Simulation summary

MoTa₃Si₂C₂ (space group P3m1, trigonal)
functional: GGA-PBEsol
lowest zone-centre optic mode frequency (negative when imaginary): 88.75 cm-1
phonon-limited basal-plane resistivity at 300 K: 25.33 μΩ-cm
ρph(300 K) along c: 31.91 μΩ-cm
e-ph coupling constant: 0.459
electron mean free path at 300 K: 6.196 nm

In2Al2NP3 (space group Pmm2), +3% uniaxial strain along [010], other dimensions held
functional: GFN1-xTB (tight binding)
lowest zone-centre optic mode frequency (negative when imaginary): 59.38 cm-1

ZnAuMg₆ (space group I4/mmm, tetragonal)
functional: mBEEF
enthalpy of formation: -0.2 eV atom⁻¹

CaPdAlSi2 (space group I-4m2)
functional: r²SCAN
enthalpy of formation: -0.7 eV atom⁻¹